DFT results

formula & space group & case & method & remark & result \\
\hline
monoclinic HfO$_2$ & - & point defect Au$_{\mathrm{i}}$, net spin moment: 1 μB for charge 0, 0 μB for charge -1 & DD-r2SCAN & one charge is never the lowest (negative U); such values missed their lab check & lattice relaxation energy in charge state 0, starting from the relaxed structure of charge state -1 1.64 eV; lattice relaxation energy in charge state -1, starting from the relaxed structure of charge state 0 1.26 eV \\
4H-SiC & - & point defect Si$_{\mathrm{i}}$, net spin moment: 1 μB for charge +3, 0 μB for charge +2 & DD-r2SCAN & one charge is never the lowest (negative U); such values missed their lab check & lattice relaxation energy in charge state +3, starting from the relaxed structure of charge state +2 0.39 eV; dimensionless Huang–Rhys coupling constant S for the defect relaxing in charge state +3 from its charge +2 geometry 4.9; effective harmonic phonon energy of the q = +3 potential energy curve in the +3/+2 configuration coordinate diagram 72 meV; lattice relaxation energy in charge state +2, starting from the relaxed structure of charge state +3 0.37 eV; dimensionless Huang–Rhys coupling constant S for the defect relaxing in charge state +2 from its charge +3 geometry 4.7; effective harmonic phonon energy of the q = +2 potential energy curve in the +3/+2 configuration coordinate diagram 70 meV \\
diamond cubic Si & - & nearest-neighbor Na$_{\mathrm{i}}$–Pt$_{\mathrm{Si}}$ pair, net spin moment: 1 μB for charge +2, 0 μB for charge +1 & HISS & the spin is unsure; the pair isn't bound at some charges; such values missed their lab check & lattice relaxation energy in charge state +2, starting from the relaxed structure of charge state +1 0.17 eV; dimensionless Huang–Rhys coupling constant S for the defect relaxing in charge state +2 from its charge +1 geometry 12; effective harmonic phonon energy of the q = +2 potential energy curve in the +2/+1 configuration coordinate diagram 14 meV; lattice relaxation energy in charge state +1, starting from the relaxed structure of charge state +2 0.17 eV; dimensionless Huang–Rhys coupling constant S for the defect relaxing in charge state +1 from its charge +2 geometry 9.5; effective harmonic phonon energy of the q = +1 potential energy curve in the +2/+1 configuration coordinate diagram 18 meV \\
β-Ga2O3 & C2/m & C on O's site, on the O site with 3 Ga neighbours at a mean 1.91 Å, net spin 1 μB at charge +3 and 0 μB at charge +2, in a metastable form at charge +2 & DD-r2SCAN & it has rearranged away from the named sites; one charge is never the lowest (negative U); such values missed their lab check & lattice relaxation energy in charge state +3, starting from the relaxed structure of charge state +2 1.68 eV; dimensionless Huang–Rhys coupling constant S for the defect relaxing in charge state +3 from its charge +2 geometry 61; effective harmonic phonon energy of the q = +3 potential energy curve in the +3/+2 configuration coordinate diagram 24 meV; lattice relaxation energy in charge state +2, starting from the relaxed structure of charge state +3 1.81 eV; dimensionless Huang–Rhys coupling constant S for the defect relaxing in charge state +2 from its charge +3 geometry 46; effective harmonic phonon energy of the q = +2 potential energy curve in the +3/+2 configuration coordinate diagram 36 meV \\